{"compound": "H_i near the a-HfO2/a-In2O3 interface", "system": "within amorphous HfO2, 3.4 Å off interface 1, attached to 1 O in charge state q = +1, to 2 Hf in charge state q = -1", "method": "TASK", "remark": "one site in one model; a metastable level in HSE06; not converged with the cell's size; its depth differs with its charge; the same calculation in HSE06 missed its lab check", "E(0/-1) − E_V, with E_V of amorphous In2O3 [eV]": 0.22}